At the PBEsol level, AuCuSn2 [P3m1] (+2% strain along the [0001] axis, no transverse cell relaxation) shows a theoretical band gap of 0.00 eV.

At the PBE level, TaNiSi [F-43m] shows a volume of 15.1 Å³/atom.

According to PBE, AuCuAl4 [I422] (+2% uniaxial strain along [001], other dimensions held) has a density of states within about 0.2 eV of the Fermi level of 0.353 states/eV per atom.

According to PBE, Li3SbNi2O6 [C2/c] (under biaxial strain of +1.5% in the (100) plane) has a lattice constant a of 9.899 Å, a lattice constant b of 9.215 Å, a lattice constant c of 5.343 Å, a density of 4.890 g/cm³, a mean distance to the nearest neighbour of 2.018 Å and a shortest distance from Li to its first shell of neighbours of 1.994 Å.

At the PBEsol level, a nanosheet of ordered W0.5Mo0.5Se1.5Te0.5 (in-plane uniaxial ε = +1.5%, ⊥ shortest lattice translation, other dimensions kept constant) shows a theoretical smallest direct gap of 1.325 eV.

At the WC level, Cd2SSe [P-4m2] shows a theoretical smallest direct gap of 0.535 eV.

At the PBEsol level, MgZn3S3Te [P3m1] shows a hole mass (harmonic mean over directions) of 0.271 m_e, a shear modulus (Hill average) of 25.74 GPa, a Young's modulus (Hill average) of 67.95 GPa, an elastic constant C11 of 99.82 GPa and an elastic constant C12 of 47.56 GPa.

At the MACE-MPA-0 (machine-learned potential) level, Fe3AlH [Pm-3m] (-0.8% [110] uniaxial strain) shows an energy relative to the unstrained cell of 0.489 meV/atom and a uniaxial stress, positive in tension of -2.026 GPa.